Calculated properties

Formula	Symmetry	Case	Method	Result
W₂Mo₄C₅Si	P3m1, #156	-	r²SCAN	cell volume per atom 11 A^3/atom
Ga₂AlB₃N₂P₄	Cm, #8	-0.75% biaxial strain in the (001) plane	PET-OMAD-S (machine-learned potential)	cell volume per atom 13 A^3/atom
TaV₂W₃C₃	P3m1, #156	-	GGA-PBEsol	C33 518.4 GPa; C44 143.2 GPa; VRH Poisson's ratio 0.257; longitudinal sound velocity vl (polycrystalline) 6.162 km s⁻¹; transverse elastic wave velocity in the polycrystal 3.525 km s⁻¹; Debye temperature derived from elastic moduli 509.8 K
AlSbO₃	R3m, #160	-	PBE0	computed smallest direct gap 4.989 eV